{"compound": "(211)-oriented CaNi4Ga2 surface", "space_group": "P42/mnm, tetragonal", "system": "without spin polarization", "method": "r2SCAN", "work function [eV]": 3.8}
{"compound": "Ba3NiTe4", "space_group": "P4/nmm, tetragonal", "method": "r2SCAN", "average volume per atom [Å^3/atom]": 37}